First-principles data

HSE06 hybrid DFT predicts that the (110) surface plane of tetragonal Ga2 Ge1 Te1 (I-42d, tetragonal) (thickness t = 16.8 Å) has an ionization potential of 4.9 eV.
SOGGA predicts that Sc6NiZn5 (Cmmm) (remark: doubtful: it includes the strain energy of another functional's geometry) has an E$_{form}$ of -0.4 eV/atom.
HISS gives the (010) surface plane of orthorhombic Cd4 Hg1 S4 Se1 (Imm2, orthorhombic) (thickness t = 6.3 Å) a computed direct gap E$_{g}$,dir of 2.470 eV.
HISS gives the (101) surface of FeAu4 (I4/mmm) (8.4 Å film) (remark: doubtful: it includes the strain energy of another functional's geometry) a surface formation energy of 1.2 J/m².
r2SCAN meta-GGA predicts that a neutral In-on-As antisite in In3AlN3As (Pm) (32-atom cell, from the pure elements) has a defect formation energy of -0.7 eV.
r2SCAN meta-GGA gives the point defect C$_{\mathrm{P}}$ in hexagonal P3 V5 (P6$_{3}$/mcm, hexagonal) (site fraction 1/12) a substitution energy E$_{sub}$ of 2.0 eV.
r2SCAN+D4 predicts that the (11-20) surface plane of rhombohedral Sb4 Te3 (R-3m, rhombohedral) (thickness t = 10.8 Å) has a computed electronic band gap of 0.0 eV.
DFT-LDA gives the (010) surface plane of monoclinic Mo1 N3 Y1 (P2$_{1}$/m, monoclinic) (thickness t = 5.4 Å) (remark: doubtful: it includes the strain energy of another functional's geometry) a surface formation energy of 1.6 J/m².
HSE06 hybrid DFT predicts that the neutral point defect S$_{\mathrm{Hg}}$ in orthorhombic Cd4 Hg2 S5 Te1 (C222, orthorhombic) (24-atom supercell, referenced to the pure elements) (remark: doubtful: it includes the strain energy of another functional's geometry) has a defect formation energy of 2.4 eV.
HISS gives the (10-10) surface plane of hexagonal Cr1 P1 Pd1 (P-62m, hexagonal) (thickness t = 10.9 Å) a magnetization M of 1.1 μB per atom.
DFT (PBEsol) gives tetragonal In1 La4 Mg1 Pt4 (P4/m, tetragonal) a near-Fermi-level density of states (DOS, window half-width ≈ 0.4 eV) of 0.664 states/eV per atom.
optB88-vdW gives a neutral Ge vacancy in CuGePSe (R3m) (28-atom cell) a near-Fermi-level density of states (DOS, window half-width ≈ 0.4 eV) of 0.389 states/eV per atom.